{"formula": "bixbyite Y2O3", "sg": "Ia-3", "case": "V_{O}-mediated Cl_{O} diffusion, singly positive", "xc": "r²SCAN", "remark": "At the highest saddle the closed shell isn't the lowest electronic state; If the spin changes on the way, to 2 unpaired electrons, the barrier in r2SCAN could be as low as 2.29 eV", "migration energy (Em) for three-dimensional transport [eV]": 2.45, "highest solute-jump saddle-point energy Esp [eV]": 2.15}
{"formula": "trigonal Bi2Mg2Ba", "sg": "P-3m1", "case": "barium vacancy, in the growth limit that most favours this defect", "xc": "r²SCAN+rVV10 with HSE06 band edges", "midgap formation energy [eV]": 0.69}
{"formula": "zinc-blende GaAs", "sg": "F-43m", "case": "complex formed by a substitutional indium impurity at the gallium site and a substitutional nitrogen impurity at the arsenic site", "xc": "HSE06", "binding energy (positive means attraction) for Fermi energy at the valence band edge [eV]": 0.27, "binding energy (positive means attraction) for Fermi energy at mid-gap [eV]": 0.27, "binding energy (positive means attraction) for Fermi energy at the conduction band edge [eV]": 0.27, "binding energy (positive means attraction) for neutral pair from neutral constituents [eV]": 0.27}
{"formula": "trigonal SnBiSbO6", "sg": "P312", "case": "small hole polaron", "xc": "r²SCAN", "remark": "no self-trapped carrier was found", "polaron binding energy [eV]": 0.00}
{"formula": "tetragonal Sc2Ba3O7 (103)", "sg": "I4/mmm", "case": "O-terminated, with Ba and ScO beneath", "xc": "r²SCAN", "workfunction [eV]": 4.1}
{"formula": "hexagonal CrAs (0001)", "sg": "P63/mmc", "case": "As-terminated, with Cr beneath and, on the other side, Cr-terminated, with As beneath", "xc": "r²SCAN", "mean surface excess energy per unit area [J/m^2]": 1.71, "directionally averaged mean tensile surface stress f [N/m]": -0.1}
{"formula": "rhombohedral AlCdSbS", "sg": "R3m", "case": "sulfur vacancy", "xc": "r²SCAN+rVV10 with HSE06 band edges", "number of unpaired electrons (q = 0)": 0.00, "number of unpaired electrons (q = -1)": 1}
{"formula": "Ba2Mg3F10", "sg": "C2/m", "case": "F vacancy, site 4i at 0.26 0 0.72", "xc": "DD-RSH-CAM", "donor level (+/0) above Ev [eV]": 10.15, "donor level (+/0) below Ec [eV]": 3.26, "acceptor level (0/−) above Ev [eV]": 11.17, "acceptor level (0/−) below Ec [eV]": 2.23}
{"formula": "Ba6Pd2Ag", "sg": "P-31m", "case": "(10-10) surface, ending in half a plane of Ba2Ag over Ba2Pd", "xc": "r²SCAN", "workfunction [eV]": 2.3}
{"formula": "tetragonal Bi2O2Se (103)", "sg": "I4/mmm", "case": "O-terminated, with Bi beneath", "xc": "r²SCAN", "γ_surf [J/m^2]": 0.5}
{"formula": "orthorhombic Cs2Te2 (100)", "sg": "Pbam", "case": "Cs-terminated, with Te beneath", "xc": "r²SCAN+rVV10", "γ_surf [J/m^2]": 0.3}
{"formula": "Mn3BrCl7", "sg": "P3m1", "xc": "r²SCAN+U+rVV10", "calculated single-layer band gap [eV]": 0.00, "calculated monolayer Eg (gapped spin channel) [eV]": 4.05}
{"formula": "monoclinic PtFe2Ba3O9 (001)", "sg": "C2/m", "case": "Fe2PtO6-terminated, with Ba3O3 beneath", "xc": "r²SCAN", "workfunction [eV]": 6.2}
{"formula": "hexagonal VSi2", "case": "As as a dilute alloying solute", "xc": "r²SCAN", "remark": "it replaces Si", "solution energy E_sol at solute saturation [eV]": 0.68, "ΔV [Å³ per solute atom]": 2.7}
{"formula": "orthorhombic Sn2MgO5", "sg": "Cmcm", "case": "substitutional iron impurity at the tin site, in the growth limit that most favours this defect", "xc": "r²SCAN with HSE06 band edges", "remark": "further charges may be stable", "midgap formation energy [eV]": 1.16}
{"formula": "rhombohedral HgMgO2", "sg": "R-3m", "case": "oxygen self-interstitial", "xc": "r²SCAN with HSE06 band edges", "donor level (+/0) above Ev [eV]": 0.79, "donor level (+/0) below Ec [eV]": 2.43, "transition level (0/2−) above Ev [eV]": 2.65, "transition level (0/2−) below Ec [eV]": 0.56}